Task: estimate the HSE06@PBE result for a sheet of W3S4Se2 (+3% uniaxial strain along a shortest lattice vector).
Answer: calculated band gap 2.25 eV